Calculated properties

ordered Ca0.5Ba0.5TiO3 in Amm2, orthorhombic was studied in LDA (remark: without LO-TO splitting), where its highest phonon wavenumber at q = 0 (without LO–TO splitting) equals 801 cm⁻¹.
Within r2SCAN, HgPbTeSe in Cm, monoclinic is found to have a hole effective mass (harmonic mean over directions) of 0.496 m0.
ordered Cd0.5Zn0.5Se0.5Te0.5 in I212121, orthorhombic (P = 2 GPa) was studied in PBEsol, where its lowest optical phonon frequency at Γ (imaginary shown as negative) equals 38.86 cm⁻¹.
Within PBEsol, Al2Zn4Cd in C2/m, monoclinic is found to have a volumetric mass density of 6.247 g/cm^3, a mean NN distance of 2.628 Å, an a of 8.371 Å, a b of 6.595 Å, a cell length c of 5.231 Å and an angle between the a and c axes of the conventional cell of 128.0 °.
ordered Cd0.5Zn0.5Te in Pmm2, orthorhombic (ε_biax = +1% in the (001) plane) was studied in PBEsol (remark: without LO-TO splitting), where its highest phonon wavenumber at q = 0 (without LO–TO splitting) equals 184 cm⁻¹.
FeC2 in Cmmm, orthorhombic (with the lattice vectors of FeB2) was studied in HSE06, where its computed band-gap energy equals 0.0 eV.
ordered Mg0.2Zn0.8S0.2Se0.8 in R3m, rhombohedral was studied in PBEsol, where its static relative permittivity equals 10.
Within r2SCAN, PdCs2H6 in Fm-3m, cubic is found to have a lowest optical phonon frequency at Γ (imaginary shown as negative) of 57.52 cm⁻¹, an average electronic part of the relative permittivity of 2.679, a mean long-wavelength refractive index of 1.637 and a birefringence (ne − no) of 0.000.
ZnSbP in I212121 (on the lattice of ZnAsP) was studied in HSE06, where its computed smallest direct gap equals 1.257 eV.
Within HSE06+D3(BJ), Bi3SbS4Br4 in P1, triclinic (ε_biax = -1.2% in the (100) plane) (remark: without LO-TO splitting) is found to have a highest phonon wavenumber at q = 0 (without LO–TO splitting) of 333 cm⁻¹.
Within Stillinger-Weber (force field), ordered HgS0.2Se0.2Te0.6 in R3m, rhombohedral (remark: without LO-TO splitting) is found to have a highest phonon wavenumber at q = 0 (without LO–TO splitting) of 319 cm⁻¹.
Cu2SrSiS4 in I-42m, tetragonal was studied in r2SCAN (remark: doubtful), where its effective mass of electrons equals 0.51 m0.